First-principles data

compound & space group & method & result \\
\hline
V2NaRb3O7 & C2/m, #12 & r2SCAN & K/G 1.75; longitudinal sound velocity 4.16 km/s; transverse wave speed c_T 2.37 km/s; v_m 2.63 km/s; T_Debye 302 K; κ_ph,min 0.74 W m-1 K-1 \\
Ni2TaP2 & P-3m1, #164 & r2SCAN & bulk modulus K 203 GPa \\
BiLaO3 & P2_1/m, #11 & r2SCAN & electric field gradient V_zz at La 5.46 ×10²¹ V/m²; EFG asymmetry (La) 0.97; absolute value of the nuclear quadrupole coupling constant of lanthanum 27.2 MHz; maximum lanthanum nuclear quadrupole resonance (NQR) frequency 5.24 MHz; electric field gradient V_zz at Bi -49.7 ×10²¹ V/m²; EFG asymmetry (Bi) 0.66 \\
BaSn & Cmcm & r2SCAN & unscreened free-carrier plasma energy ħω_p 1.66 eV; minimum Drude plasma frequency over polarization directions 0.80 eV; lowest-energy plasmon 9.95 eV; solar absorptance of an opaque sample 60 %; light transmittance τ_v of a 10 nm layer 32 %; width of the photon-energy range with hyperbolic dispersion 0.00 eV \\